Crystal & Case & Method & Remark & Intrinsic coercive field for forward switching, from the steepest slope of the energy path [MV/cm] & Homogeneous-switching coercive field from the path's steepest slope, backward [MV/cm] \\
\hline
polar Pca2₁ phase of HfO2 with 6.25 cat.% Ca and compensating vacancies on 3.12% of O sites & (111) layer under equibiaxial strain of -2%, one Hf30Ca2O62 special quasi-random cell, domain-wall-free switching through Pbcm with oxygen displaced across the cation layers & r2SCAN+rVV10 & this method missed its lab check; real films switch at far lower fields & 17.0 & 19.3 \\